Computed values

Formula; Space group; Case; Method; Remark; Result
CsCuC₂; P4/mmm, tetragonal; on the lattice of RbCuC2; r²SCAN; -; "mean electronic dielectric constant ε∞ 3.911; mean long-wavelength refractive index 1.978"
BaCdOS; P63mc; -; GGA-PBEsol; -; "C33 64.14 GPa; C44 24.23 GPa; Poisson's ratio (Voigt–Reuss–Hill average) 0.328; longitudinal wave speed cL in a polycrystal 4.011 km/s; aggregate shear-wave velocity VS 2.028 km/s; Debye temperature ΘD from the average sound velocity 237.5 K"
K₂AcSbSe₄; P2/m, monoclinic; -; GGA-PBEsol; -; "min. optical phonon freq. at Γ (imag. as negative) -35.81 cm⁻¹; mean electronic dielectric constant ε∞ 7.162; mean long-wavelength refractive index 2.676"
CdPbF₆; R3̄, rhombohedral; -; LDA; -; E_form -2.16 eV per atom
TlMgAlCl₆; P312, trigonal; -; HSE06; without LO-TO splitting; highest-frequency Γ mode without LO–TO splitting 379 cm⁻¹
ordered Ga₀.₆Al₀.₄As₀.₂Sb₀.₈; Imm2, orthorhombic; +1.5% uniaxial strain along [010]; PET-OMat-S (machine-learned potential); without LO-TO splitting; highest-frequency Γ mode without LO–TO splitting 329 cm⁻¹
CuGa₅Te₈; P4̄2m, tetragonal; -; GGA-PBEsol; -; volume 29.3 Å³/atom
MgZr₃; I4/mmm, tetragonal; -; r²SCAN; without LO-TO splitting; highest-frequency Γ mode without LO–TO splitting 268 cm⁻¹